Simulation summary

Task: estimate the scalar-relativistic CCSD(T) result for an isolated neutral S–Lu atom pair (lowest electronic state found, relative to the separate atoms) (remark: not checked against measurements).
Answer: energy relative to the separated atoms at R = 1 Å 122.2 eV, energy relative to the separated atoms at R = 1.3 Å 32.09 eV, energy relative to the separated atoms at R = 1.4 Å 20.29 eV, energy relative to the separated atoms at R = 1.5 Å 12.09 eV, energy relative to the separated atoms at R = 1.6 Å 6.086 eV and energy relative to the separated atoms at R = 1.8 Å -1.030 eV